Simulation summary

Compound; Symmetry; Case; Theory; Λ_median of heat-carrying phonons [nm]; Thermal-conductivity-weighted median phonon group velocity [km s⁻¹]; κ-weighted median phonon relaxation time [ps]
wurtzite AlAs; -; temperature: 600 K; r2SCAN; 140; 3.0; 39
CoF6Zn; R-3, No. 148; temperature: 300 K; r2SCAN+U; 20; 3.2; 6.8
ordered Ba0.2Sr0.8Te; I4/mmm, No. 139; temperature: 600 K; r2SCAN+rVV10; 13; 1.7; 6.8
CsSmSiS4; P212121; at 600 K; r2SCAN+rVV10; 6.1; 1.6; 4.0